{"compound": "Bi8 Co7 Zr8", "space_group": "F-43m", "method": "r2SCAN", "magnetization M [μB/atom]": 0.0}
{"compound": "ZnGa2SiAs4", "space_group": "I-42m", "method": "HSE06", "magnetization M [μB/atom]": 0.0}
{"compound": "silver(I) iodide", "space_group": "F-43m", "method": "r²SCAN+rVV10", "magnetization M [μB/atom]": 0.0}
{"compound": "Mg2 O3 V1", "space_group": "P-3m1", "method": "r²SCAN+U", "magnetization M [μB/atom]": 0.0}
{"compound": "Cd1 O3 Tl4", "space_group": "R-3m", "method": "r2SCAN", "magnetization M [μB/atom]": 0.0}
{"compound": "ordered Sn0.75Ge0.25S2", "space_group": "R-3m", "method": "r²SCAN+rVV10", "magnetization M [μB/atom]": 0.0}
{"compound": "Co2 Cr1 V1", "space_group": "Fm-3m", "method": "r2SCAN", "magnetization M [μB/atom]": 1.2}
{"compound": "Mg2 N1 Sb3 Zr3", "space_group": "P63/mcm", "method": "r2SCAN", "magnetization M [μB/atom]": 0.0}
{"compound": "Ba4 C2 N5", "space_group": "C2/m", "method": "r²SCAN+rVV10", "magnetization M [μB/atom]": 0.0}
{"compound": "As3 Bi1 O6", "space_group": "P-1", "method": "r²SCAN+rVV10", "magnetization M [μB/atom]": 0.0}
{"compound": "Sc2 Se2 Te1", "space_group": "R-3m", "method": "r2SCAN", "magnetization M [μB/atom]": 0.0}
{"compound": "ZrWMoO8", "space_group": "P21", "method": "r²SCAN+rVV10", "magnetization M [μB/atom]": 0.0}
{"compound": "ScAsS", "space_group": "P4/nmm", "method": "r²SCAN+rVV10", "magnetization M [μB/atom]": 0.0}
{"compound": "hafnium digermanide", "space_group": "P4/nmm", "method": "r2SCAN", "magnetization M [μB/atom]": 0.0}
{"compound": "Al1 In1 Mg1 O6 Si1", "space_group": "P21", "method": "r2SCAN", "magnetization M [μB/atom]": 0.0}
{"compound": "PdAl2", "space_group": "I4/mmm", "method": "r2SCAN", "magnetization M [μB/atom]": 0.0}